First-principles data

Formula  Space group  Functional  Remark  net spin moment [Bohr magnetons per atom]
AgPd2PtS4  P42/m  DFT (r2SCAN)  -  0.00
TiScN2  R-3m, no. 166  DFT (PBEsol)  -  0.00
AgSr2Ge2  C2/m, no. 12  DFT (r2SCAN)  -  0.00
Ti2Mo2C3  C2/m  DFT (LDA)  -  0.00
Zr3CrS8  R-3m, no. 166  r2SCAN+rVV10  the magnetic order is undecided  0.20
SnPbTe2  P4/mmm, no. 123  DFT (r2SCAN)  -  0.00
Al2Co  Fm-3m, no. 225  DFT (r2SCAN)  -  0.00
CaSe2O5  Pbca, no. 61  hybrid DFT (HSE06)  -  0.00